Simulation summary

Compound; Symmetry; Case; Theory; Result
K2LiSb; Cmcm; neutral Li interstitial, 32-atom cell, from the pure elements; r²SCAN+rVV10; E_form 1.0 eV
tetragonal CoPd₂; I4/mmm, no. 139; (001) surface plane, d_slab = 22.2 Å; r²SCAN+rVV10; electron work function 4.8 eV